DFT results

| compound | symmetry | system | theory | energy of substitution [eV] |
|---|---|---|---|---|
| TiTaAlC | P-6m2, #187 | N incorporated on the C sublattice, 1 in every 8 substituted | PET-OMAD-S (machine-learned potential) | -1.55 |